## C5 Si7 (P3m1), P = 3 GPa
PBEsol results
lattice constant a: 3.109 angstrom
unit cell dimension c: 16.51 angstrom
mass density: 3.084 g cm⁻³
avg. NN distance rNN: 1.845 angstrom
minimum first-shell coordination distance d_min of Si: 1.874 angstrom
longest Si bond length in the first coordination shell: 1.916 angstrom

## Al1 Cu1 Nb2 (Pmmm)
SCAN results
near-Fermi-level density of states (DOS, window half-width ≈ 0.2 eV): 0.553 states/eV per atom
mean Fermi speed: 4.281 10⁵ m/s